DFT results

When ReMoS$_2$Te$_2$ in Cm is calculated with PBE+D3(BJ), the average bond length from Te to its 3 closest atoms is 2.737 Å.
When PtPdTe4 in P2/m is calculated with PBE+D3(BJ), the average bond length from Te to its 3 closest atoms is 2.709 Å.
We ran DFT (PBE) on ordered Sn$_{0.5}$Ge$_{0.5}$Te in Cm and found that its average bond length from Te to its 3 closest atoms is 2.971 Å.